reaction Mo(N(CH3)2)4(g) + 2 N2H4(g) → Mo(s) + 8 HCN(g) + 12 H2(g) by CCSD(T) with measured sublimation enthalpies → heat of reaction at 298 K (ΔH) 7.53 eV